Calculated properties

According to r2SCAN, a Ga atom (bonded to 4 O; 3.88 Å from the defect) at an O vacancy holding one H (charge +1; as H on metal; the missing O was bonded to 2 Ga and 1 Zn; nearest metals Ga at 1.6 Å, Zn at 2.3 Å, Ga at 2.8 Å, Ga at 2.8 Å and Ga at 3.2 Å) in amorphous Ga-Zn-O with Ga:Zn = 5:1 (remark: not checked against measurements; a learned potential made the glass; without the cell's charged background, about 0.2 eV higher per unit of positive charge; with the core hole its sign may differ) has an initial-state contribution to the Ga 1s binding energy shift from the average over Ga atoms in the defect-free film of 0.24 eV and a change in the atom's initial-state Ga 1s binding energy on introducing the defect of 0.14 eV.